First-principles data

Crystal; Symmetry; Functional; Remark; Calculated band gap [eV]; expt.
tetragonal Sr4SmAsS4; I4/m; DFT-HSE06; 4f levels left out; 1.73; -
monoclinic Cu2MgTiO4; C2/c; DFT-r2SCAN; -; 1.57; -
monoclinic NiFeTh3N5; C2/m; DFT-HSE06; -; 0.00; -
CaIn2S4; Cccm; DFT-HSE06; -; 3.13; CaIn2S4 (Fd-3m): band gap 1.98 eV
tetragonal copper(II) metaarsenite; P42/mbc; DFT-r2SCAN; -; 1.63; -
Ba5In3HfTa3O18; C2/m; G0W0 with spin-orbit coupling; -; 4.67; -
tetragonal caesium sulfide; I4/mcm; DFT-HSE06; -; 1.63; -
Zn2SF2; P42/nmc; DD-r²SCANH with spin-orbit coupling; -; 4.64; -
triclinic Ti15Sn4OsO40; P-1; r²SCANh; -; 1.35; -
rhombohedral PbMg3Ti4O12; R-3; DFT-r2SCAN; -; 2.84; -
C; Fd-3m; DFT-HSE06; -; 5.33; band gap 5.3 eV (diamond, 298 K)
triclinic Sr3Pb4Cu2S8; P-1; DFT-HSE06; -; 1.70; -